{"compound": "[Fe(C3H5O3)(H2O)4]²⁺ complex in water", "system": "octahedral, sextet, ligand bound by 1 alcohol O and 1 carboxyl O, protonated at carboxyl O; ligand, in any protonation state: L-lactate", "method": "B3LYP-D4/C-PCM with no outer waters", "highest harmonic vibrational frequency [cm⁻¹]": 3810}
{"compound": "the gas-phase dissociative ionization e⁻ + NbH2 → NbH + H⁺ + 2 e⁻", "method": "PBE0-D3(BJ)//ωB97X-D3(BJ)", "remark": "not checked against measurements", "thermodynamic threshold energy at 0 K [eV]": 16.21}
{"compound": "Al2O3/GaN(0001) stack", "system": "O atom (bonded to 3 Al at 1.77 to 1.84 Å; 1.1 Å into the amorphous Al2O3 from the interface at the N face (000-1) of GaN) in a stack", "method": "r2SCAN ΔSCF on HSE06 geometries", "remark": "atoms' shifts narrowly missed their lab check; one small model of the interface; the glass has partly ordered", "O 1s BE shift (reference: mean peak position inside the amorphous Al2O3 film) [eV]": 0.21}
{"compound": "Al", "space_group": "Fm-3m", "system": "Pd on Al's site at the coherent twin boundary on (111)", "method": "r2SCAN (VASP)", "net atomic charge of Pd from Bader analysis, site nearest the fault plane [e]": -2.0, "distance from Pd on the site closest to the fault plane to its nearest Al neighbor [Å]": 2.791, "off-site shift Δr(Pd) at the site closest to the fault [Å]": 0.00, "Bader charge on Pd in the bulk-like region far from the fault [e]": -2.0, "shortest Pd–Al bond length far from the fault [Å]": 2.785, "off-center displacement of Pd far from the fault [Å]": 0.00}
{"compound": "interstitial C at the interfaces of SiO2 with both polar surfaces of 4H-SiC", "system": "0.9 Å into the amorphous SiO2 from interface 2, the C face, (000-1), of 4H-SiC against SiO2, bonded to 2 O + 1 Si at charge +1, bonded to 2 O + 2 Si at charge -2, Fermi level at the VBM of 4H-SiC, against graphite", "method": "r²SCAN", "remark": "one site in one model; includes a wider rearrangement of the stack; the defect moves or rebonds away from this site; its depth differs with its charge; not checked against measurements", "defect formation energy in charge state -1 [eV]": 5.16}
{"compound": "aqueous cleavage of the Ge-H bond of GeH(GeH3)2-H (a cluster model of germanium) by acid hydrolysis with H3O⁺", "system": "3 further explicit waters, etchant at 1 mol/L, direct path with no adduct", "method": "PBE0-D3(BJ)/SMD//B3LYP-D4", "remark": "this method missed its lab check; ωB97M-V's barriers for Ge and SiGe are far above those from measured etch rates", "maximum Gibbs energy rise from the reactants or any minimum to a later transition state at 25 °C [kJ/mol]": 136.7, "log10 of the Eyring rate constant per bond (s⁻¹) at 25 °C and 1 M etchant": -11.1}
{"compound": "β-Si3N4(0001) surface terminated with 6.0 NH2 and 6.0 NH per nm²", "system": "band of the twist of NH2 bonded to two Si (mixed with the Mo-N stretch of N bonded to Mo and Si; Si-N stretch of N bonded to Mo and Si; the lower in wavenumber of 2 such; one mode per cell) at the reacting site after the step N-MoF5* + NH3 → N-MoF4(NH2)* + HF (earlier: MoF6 binds at N-H and loses F as HF; one surface proton had also moved), 1.5 nm² cell", "method": "r2SCAN+rVV10", "remark": "such values missed their lab check in r2SCAN+rVV10; the product may have lower forms", "harmonic wavenumber [cm⁻¹]": 1088}
{"compound": "tantalum nitride (TaN)", "space_group": "P-6m2", "system": "free-standing (0001) nanofilm (thickness 1.3 nm), 9 atomic layers, both faces Ta-terminated, 300 K, current along [1-100]", "method": "PBEsol + non-self-consistent spin-orbit coupling on rescaled r2SCAN geometries", "remark": "not checked against measurements; functionals differ widely on its moments", "ballistic conductance per unit width [G₀/nm]": 8.09, "ballistic conductance per unit cross-sectional area [×10¹⁵ S/m²]": 0.485, "ratio of ballistic conductance per cross-sectional area to that of the bulk": 25.6, "ratio of electrical conductivity to that of the bulk for a common constant relaxation time": 25.2}
{"compound": "gas-phase ion-pair dissociation e⁻ + SnClI2 → SnClI⁺ + I⁻ + e⁻", "method": "PBE0-D3(BJ)//ωB97X-D3(BJ)", "remark": "not checked against measurements", "thermodynamic threshold energy at 0 K [eV]": 7.19}
{"compound": "TiN(111) capped by 1 ML O in the next-layer N positions, with one in three O bearing H", "system": "reaction O-H* + HfCp(NMe2)3 → O-Hf(C5H5)(NMe2)2* + HNMe2 (with further changes of bonds; HfCp(NMe2)3 = (cyclopentadienyl)tris(dimethylamido)hafnium), 0.93 nm² cell, gas at 10 Pa", "method": "transition-state theory on optB88-vdW//r2SCAN+rVV10", "remark": "r2SCAN+rVV10 missed its lab check on sticking probabilities; an upper limit; crowded by its periodic images; no saddle was found; other bonds change too", "log10 of net reaction events per site per second at 150 °C, disregarding competing reactions": 4.1, "log10 of net reaction events per site per second at 250 °C, disregarding competing reactions": 4.1, "log10 of net reaction events per site per second at 350 °C, disregarding competing reactions": 4.0, "log10 of net reaction events per site per second at 450 °C, disregarding competing reactions": 4.0}
{"compound": "Zn at the Σ7 (21-30)[0001] symmetric tilt grain boundary in hcp Ru", "system": "1.64 solute atoms per nm²", "method": "RPBE", "remark": "the same calculation in r2SCAN missed its lab check", "solute segregation energy from its most stable site in bulk Ru to the most favourable segregation site (negative for exothermic segregation) [eV]": -0.92}
{"compound": "tetragonal strontium titanate", "space_group": "I4/mcm", "system": "substitutional Al impurity at the Ti site, charge 0, spin 1/2, about C1 symmetry, nucleus: O with 1 Al at 1.91 Å, 1 Ti at 1.91 Å and 3 Sr at 2.74 to 2.78 Å, 2.62 Å from the atom with the most spin", "method": "PBEsol on HSE06 geometries", "remark": "this charge is never the stable one; some of the distortion may be the host's own; the sign means little, as η is near 1", "eQV_zz/h at the ¹⁷O nucleus [MHz]": 1.37}
{"compound": "In-Ga-Zn oxide (amorphous, 3:1:2 metal atomic ratio)", "system": "O atom (of a hydroxyl; neighbours Zn at 2.00 Å (which has 4 O), In at 2.21 Å (5 O), In at 2.27 Å (6 O); H at 0.971 Å; 0.97 Å from the defect) at interstitial H (charge +1; as a hydroxyl; nearest metals Zn at 2.2 Å, Ga at 2.5 Å, In at 2.6 Å, In at 2.9 Å and In at 2.9 Å)", "method": "LAK on r2SCAN geometries", "remark": "such values missed their lab check; a learned potential made the glass", "¹⁷O C_Q [MHz]": -6.86, "electric field gradient asymmetry parameter": 0.09}
{"compound": "penetration of atomic nitrogen into the aluminum-terminated (100) surface of RuAl", "system": "1.4 N atoms/nm², from its most stable site up to 2.15 Å deep to that 2.15 to 4.3 Å deep", "method": "rev-vdW-DF2 + harmonic transition-state theory", "remark": "not checked against measurements", "log10 of the rate coefficient in 1/s at 200 °C": -6.0, "log10 of the rate coefficient in 1/s at 300 °C": -2.6, "log10 of the rate coefficient in 1/s at 400 °C": -0.2}
{"compound": "rupture of the Si–O bond of the HSQ model compound SiH(OSiH3)2–OSiH3 by the F⁻ anion in aqueous media", "system": "3 further explicit waters, etchant at 1 mol/L, associative path", "method": "ωB97M-V/SMD//B3LYP-D4", "remark": "this method missed its lab check", "ΔE‡_elec(gas) contribution to ΔG‡ (25 °C) [kJ/mol]": -84.5, "continuum solvation contribution to the Gibbs energy of activation at 25 °C [kJ/mol]": 72.4, "contribution of the zero-point energy change to the free energy of activation at 25 °C [kJ/mol]": 13.1, "thermal enthalpy contribution to the Gibbs free energy of activation at 25 °C [kJ/mol]": -5.9, "activation entropy term −TΔS‡ at 25 °C [kJ/mol]": 72.2}
{"compound": "gas-phase reaction Ni(OAc)2 → Ni(OAc) + OAc", "method": "a collision-limit estimate on ωB97M-V//PBE0-D3(BJ)", "remark": "not checked against measurements; a ground state's spin is unsure", "log10 of the upper limit to the high-pressure-limit rate constant (s⁻¹) at 200 °C": -26.0, "log10 of the upper limit to the high-pressure-limit rate constant (s⁻¹) at 300 °C": -18.1, "log10 of the upper limit to the high-pressure-limit rate constant (s⁻¹) at 400 °C": -12.5}
{"compound": "In-Ga-Zn oxide (amorphous, 4:1:1 metal atomic ratio)", "system": "O atom (bonded to 3 In and 1 Zn; to 3 In without the defect; 2.84 Å from the defect) at an O vacancy holding one H (charge -1; as H on metal; the missing O was bonded to 3 In and 1 Ga; nearest metals In at 1.6 Å, In at 1.7 Å, In at 2.5 Å, In at 3.3 Å and In at 3.4 Å)", "method": "LAK on r2SCAN geometries", "remark": "such values missed their lab check; a learned potential made the glass; it may ionize in a larger cell; metals trap two of the electrons, and in HSE06 such forms are almost never as stable as charge +1", "¹⁷O C_Q [MHz]": -1.78}
{"compound": "reactant complex of the gas-phase oxygen transfer Ru(chd)(CO)2 + N2O → RuO(chd)(CO)2 + N2", "system": "singlet; chd: 1,3-cyclohexadiene", "method": "ωB97X-D3(BJ)", "ΔS(298 K, 1 bar) relative to separated reactants [J/(mol K)]": -150.5, "additional inter-reactant Ru–N bond distance [Å]": 2.14, "Mayer bond order of the extra ruthenium–nitrogen bond connecting the two reactant fragments": 0.19, "total Hirshfeld charge of the reactant 1 fragment [e]": -0.05}
{"compound": "Ca2Ag7 intermetallic", "space_group": "Cmcm", "system": "r2SCAN structure, axes b < a < c", "method": "HSE", "average Fermi velocity [×10⁵ m/s]": 8.54}
{"compound": "Hf3Sb", "space_group": "I-4", "system": "r2SCAN structure", "method": "LAK + Boltzmann transport with a constant mean free path", "remark": "the same calculation in r2SCAN missed its lab check; so anisotropic that a polycrystal's value can lie far from the mean", "nH(295 K) from the magnitude of the mean Hall coefficient [×10²² cm⁻³]": 0.782, "ratio of Hall mobility to mean free path (in nm) at 295 K [cm² V⁻¹ s⁻¹]": 1.77}
{"compound": "IGZO (InGaZnO4)", "space_group": "P2/m", "system": "O interstitial next to a substitutional Al impurity at the Zn site, Ga and Zn ordered in rows, charge 0, spin 1/2, about C1 symmetry, nucleus: Ga with 4 O at 1.82 to 1.91 Å, 3.43 Å from the atom with the most spin", "method": "DD-PBE0 on HSE06 geometries", "remark": "this charge is never the stable one; the isotropic part lacks core polarization", "Fermi contact term for ⁶⁹Ga [MHz]": -40.6, "⁶⁹Ga anisotropic hyperfine parameter b (A∥ = a + 2b) [MHz]": 3.31}
{"compound": "amorphous Al2O3 with 7.2 OH per nm²", "system": "Br atom (bonded to Hf, and to Al of the surface) of intact adsorbed HfBr4, coverage 0.90 per nm²", "method": "PBEsol ΔSCF on r2SCAN+rVV10 geometries", "remark": "not checked against measurements; one small patch, and a learned potential made the glass; the surface is metastable, as it has a lower form; a bond of the surface opens", "ΔEB(Br 3d5/2) relative to Hf-bonded Br in HfBr4 gas [eV]": -2.36}
{"compound": "gaseous MnBr(CO)", "system": "name: bromo(carbonyl)manganese", "method": "ωB97M-V//ωB97X-D3(BJ)", "Mn 3d contribution to the orbital from which the electron is removed in vertical ionisation [%]": 44, "C 2p contribution to the orbital from which the electron is removed in vertical ionisation [%]": 30, "O 2p contribution to the orbital from which the electron is removed in vertical ionisation [%]": 17, "Br 4p contribution to the orbital from which the electron is removed in vertical ionisation [%]": 4, "fraction of the vertically ionized orbital outside the occupied free-atom shells [%]": 5, "RMS radius of the vertically ionized orbital [Å]": 1.6}
{"compound": "bare Mo(110) slab", "system": "reaction MoOCl4 → MoCl4* + O*, 1.12 nm² cell", "method": "optB88-vdW//r2SCAN+rVV10", "remark": "r2SCAN+rVV10 missed its lab check on barriers; a higher saddle may lie on the way; a structure isn't fully relaxed; an unconfirmed saddle", "ETS − E(separated reactants) [eV]": -5.60}
{"compound": "second transition state in the aqueous cleavage of the Ge-Ge bond of GeH(OH)2-GeH3 (a cluster model of germanium) by HF2⁻", "system": "3 further explicit waters, etchant at 1 mol/L, associative path; at this point: Ge-Ge breaks", "method": "B3LYP-D4/C-PCM", "internuclear distance of the scissile Ge–Ge bond to the leaving group [Å]": 3.516, "imaginary frequency magnitude [cm⁻¹]": 65}
{"compound": "SiC", "space_group": "F-43m", "system": "antiphase boundary on (110), after sliding sideways from the ideal structure, under 3% tensile strain along the plane's normal, counting the work against that constant stress, repeated every 30 Å", "method": "HSE06 on r2SCAN geometries", "remark": "not checked against measurements; a shift away from the gap comes only from the repetition; not converged with the faults' spacing", "calculated narrowing of the energy gap Eg [eV]": 0.615, "valence band edge shift with respect to the perfect crystal [eV]": 0.654, "conduction-band-edge shift with respect to the defect-free crystal, ΔE_CBM [eV]": 0.039}
{"compound": "a-Al2O3/a-In3GaZn2O8 stack", "system": "mean line of the regular Al atoms inside the amorphous Al2O3 in a stack", "method": "PBEsol ΔSCF on HSE06 geometries", "remark": "one small model of the interface", "Al 2p core level to amorphous In3GaZn2O8 VBM energy separation (calibrated to one measured peak) [eV]": 73.21}
{"compound": "copper (Cu)", "space_group": "Fm-3m", "system": "(110) surface plane, 16.4 Å slab, relaxed in the 1×1 cell, cut between atomic planes 1.26 Å apart, for the Cu atom 1.14 Å below the outermost atom", "method": "r²SCAN", "outward displacement from the ideal bulk position [Å]": 0.03, "magnitude of the lateral shift from the unrelaxed bulk position [Å]": 0.00, "net Bader charge [e]": -0.02, "nearest-neighbor Cu-Cu distance [Å]": 2.465}
{"compound": "rhodium aluminide (RhAl)", "space_group": "Pm-3m", "system": "free-standing (110) nanofilm (thickness 4 nm), 19 atomic layers, 300 K, current along [1-10]", "method": "r²SCAN", "remark": "not checked against measurements", "ballistic conductance per unit width [G₀/nm]": 18.5, "ballistic conductance per unit cross-sectional area [×10¹⁵ S/m²]": 0.359, "ratio of ballistic conductance per cross-sectional area to that of the bulk": 0.872, "ratio of electrical conductivity to that of the bulk for a common constant relaxation time": 0.747}
{"compound": "aqueous reaction SiF(NH2)2(N(SiH3)2) + H3PO4 → SiF(NH2)2(OP(O)(OH)2) + SiH3(NHSiH3)", "system": "undissociated molecules at 1 mol/L in pure water, no explicit solvent", "method": "PBE0-D3(BJ)/SMD//B3LYP-D4", "remark": "checked against only a few measurements", "ΔG at 25 °C [kJ/mol]": -42.3}
{"compound": "MoO2Cl2 + AlH3 → MoH(O)2Cl + AlH2Cl (gas-phase ligand exchange)", "method": "transition-state theory with Eckart tunneling on PBE0-D3(BJ)//ωB97X-D3(BJ)", "remark": "not checked against measurements; in ωB97M-V at 300 °C it's limited by collisions, so only an upper bound; overstated, as the saddle lies below the reactants", "log10 of the bimolecular rate constant in cm³/(molecule·s) at 100 °C (high-pressure limit)": -9.4, "log10 of the bimolecular rate constant in cm³/(molecule·s) at 200 °C (high-pressure limit)": -9.3, "log10 of the bimolecular rate constant in cm³/(molecule·s) at 300 °C (high-pressure limit)": -9.4, "log10 of the bimolecular rate constant in cm³/(molecule·s) at 400 °C (high-pressure limit)": -9.6}
{"compound": "rutile TiO2 with 1 Ti replaced by Al and 1 by P in a supercell of 16 formula units", "system": "lowest arrangement found, stress-free, space group P1, the ideal rutile cell's axes a ≤ b", "method": "LDA", "remark": "not checked against measurements; the rutile cell can't hold a distortion that may lower it; the cell is polar, so this may be a frozen ferroelectric's response; undoped rutile TiO2 comes out much too soft; includes local shifts around the defects", "ionic polarization P_ion (nominal charges) [μC/cm²]": 15.9}